Simulation summary

- a-InGaZnO4 (cooling rate 270 K/ps), O atom (bonded to 1 In and 2 Ga at 1.82 to 2.09 Å), defect-free, quenched sample 6: r2SCAN with semicore states (remark: such values missed their lab check; a learned potential made the glass) ¹⁷O QCC (C_Q) 5.29 MHz